- V_Pd on the Pd-terminated (10-11) surface of Fe2P-type Pd2Si, non-reconstructed surface, lowest-γ termination: r²SCAN (remark: not checked against measurements; the vibrations may not be converged with the k-points; a lower path may exist; the crystal distorts easily, so it may depend on the cell; may be far off, as the crystal is nearly unstable; the path runs obliquely to this direction) Vineyard hopping prefactor ν, [010] direction 71 THz
- an extra Sn atom in organosilicate glass (SiCOH) with two methyl groups to three Si, charge 0, mean over cells: PBEsol on r²SCAN geometries (remark: not checked against measurements; the glass is a bond-switching model) migration barrier over 10 Å from the lowest-energy site 1.97 eV
- AlCl3 on a Si(100)-(2×1) slab whose dimer atoms each carry one H, non-dissociative adsorption, θ = 0.85 nm⁻²: r²SCAN+rVV10 shortest Al-H bond length between adsorbate and surface 1.80 Å, largest Al-Cl bond length change, adsorbed minus free molecule 0.036 Å
- thermal-mode ALD of TaSi2, step 1 TaF5, step 2 SiH3CH3, on the Si-terminated TaSi2(10-12) growth surface, doses: 10 Pa for 2 s then 100 Pa for 10 s, with 5 s purges: a mean-field microkinetic model on rev-vdW-DF2 (worse than guessing on published processes) (remark: this model missed its lab check; some by-products' volatility is assumed; saturation is unsure, as dense layers rebuild the surface; no growth of TaSi2, with solid SiC favoured; that may be false, as this functional puts deposition too far uphill) net Si loading per cycle at T = 300 °C 0.00 atoms/nm², net Ta loading per cycle at T = 300 °C 0.00 atoms/nm²
- an isolated pair of neutral Mn and Pb atoms, lowest electronic state found, spin-unrestricted: scalar-relativistic r²SCAN N↑ − N↓ at 0.35 Å separation 1, N↑ − N↓ at 0.4 Å separation 1, N↑ − N↓ at 0.45 Å separation 1, N↑ − N↓ at 0.5 Å separation 1, N↑ − N↓ at 0.6 Å separation 1, N↑ − N↓ at 0.7 Å separation 1
- amorphous InGaZnO4, O atom (bonded to 2 Ga and 1 Zn; 3.39 Å from the defect) at an O vacancy (charge +2; the missing O was bonded to 1 In and 2 Zn; nearest metals In at 2.2 Å, Zn at 2.4 Å, Zn at 2.5 Å, Ga at 2.7 Å and Ga at 2.8 Å): LAK on r²SCAN geometries (remark: such values missed their lab check; a learned potential made the glass) C_Q (e²qQ/h) of ¹⁷O 5.79 MHz
- H-decorated O vacancy near the interface of amorphous HfO2 on amorphous In3GaZn2O8, d_int = 0.0 Å (in a-HfO2, from interface #2): HSE06 (remark: one site in one model; includes a wider rearrangement of the stack; a lower structure may be missing; the passivant doesn't stay bonded at the defect; not checked against measurements) H binding energy with E_F at the valence band edge of a-In3GaZn2O8 (free-atom reference, positive = bound) 5.29 eV, H binding energy with E_F at midgap of a-In3GaZn2O8 (free-atom reference, positive = bound) 4.16 eV, E_b(H) at E_F = E_C of a-In3GaZn2O8 (vs. free H atom, E_b > 0 means bound) 3.03 eV
- orthorhombic ZrO2 (Pca2_1), bismuth replacing zirconium (Bi_Zr): DD-RSH-CAM (remark: spin-orbit coupling matters here, and is left out; this method missed its lab check) (+/−) thermodynamic transition level above the valence band edge 2.59 eV, (+/−) thermodynamic transition level below the conduction band edge 3.87 eV